Within LAK on r²SCAN geometries, an O atom (bonded to 2 Ga and 1 Zn; 3.31 Å from the defect) at an O vacancy (charge 0; the missing O was bonded to 2 In and 1 Zn; nearest metals In at 1.6 Å, In at 1.7 Å, Zn at 2.2 Å, Ga at 3.2 Å and Zn at 3.3 Å) in amorphous InGaZnO<sub>4</sub> with a low mass density of 5.24 g cm⁻³ (remark: such values missed their lab check; a learned potential made the glass) is found to have a quadrupole coupling C_Q of ¹⁷O of 4.47 MHz.